Calculated properties

With DFT (r2SCAN), we obtain for the (21-31) surface of TbPdAl [P-62m] a surface energy of 1.4 J/m².
Calculations on Y2Zr2N3(0001) surface [R-3m, rhombohedral] with DFT-PBEsol yield a surface energy of 1.1 J/m².
Calculations on cubic Laves phase CaPt2(100) surface with DFT (r2SCAN) yield a surface energy of 1.4 J/m².
With r2SCAN+rVV10, we obtain for Pd3AgBi(001) surface [Cm, monoclinic] a surface energy of 1.3 J/m².
Calculations on the (110) surface of Tb3Ga8 [C2/m] with DFT (r2SCAN) yield a surface energy of 0.9 J/m².
Calculations on the (012) surface of MnP-type NiSi [Pnma] (no spin) with DFT (r2SCAN) yield a surface energy of 1.8 J/m².
Calculations on La4Zn2O(103) surface [I4/mmm, tetragonal] with r2SCAN+rVV10 yield a surface energy of 1.1 J/m².
Calculations on Sc2Si3(110) surface [Fdd2, orthorhombic] with DFT (r2SCAN) yield a surface energy of 1.1 J/m².
With r2SCAN+rVV10, we obtain for Sr3Ge2O7(010) surface [P21/c, monoclinic] a surface energy of 0.9 J/m².
With DFT (r2SCAN), we obtain for Ni7PtGe8(-111) surface [P-1, triclinic] (no spin) a surface energy of 1.4 J/m².
Calculations on Sr2AgIn3(01-12) surface [P3m1, trigonal] with DFT (r2SCAN) yield a surface energy of 0.5 J/m².
With DFT (r2SCAN), we obtain for the (061) surface of Fe5B2 [Cmmm] a surface energy of 2.7 J/m².
Calculations on HgCd2Te3(010) surface [Cmc21, orthorhombic] with DFT (r2SCAN) yield a surface energy of 0.2 J/m².
With DFT (r2SCAN), we obtain for Bi3InTa4O16(100) surface [P2, monoclinic] (remark: may be polar) a surface energy of 1.5 J/m².
With DFT (r2SCAN), we obtain for the (010) surface of Ag2P3 [C2/m] (remark: may be polar) a surface energy of 0.9 J/m².
Calculations on Ti2P(112) surface [Pnma, orthorhombic] with DFT (r2SCAN) yield a surface energy of 2.0 J/m².